| Formula | Theory | Remark | Result |
|---|---|---|---|
| gas-phase dissociation Mo(NtBu)Me → Mo(NtBu) + CH3 | ωB97M-V//ωB97X-D3(BJ) | not checked against measurements; a ground state's spin is unsure | bond dissociation energy (BDE) at 0 K 2.85 eV |
| CH<sub>3</sub>N_ads → CH<sub>3</sub>_ads + N_ads on silicon-terminated Mo<sub>5</sub>Si<sub>3</sub>(110) | rev-vdW-DF2 | not checked against measurements | reaction energy E<sub>rxn</sub>, non-interacting separate adsorbates 0.18 eV |